First-principles data

According to r2SCAN meta-GGA, Ni substituting for Cu at the (211) twin boundary in θ-CuAl2 (one solute atom per 0.74 nm²) (remark: not checked against measurements) has a solute segregation energy to the energetically preferred site from a substitutional site in bulk CuAl2 (negative if bound) of -0.18 eV.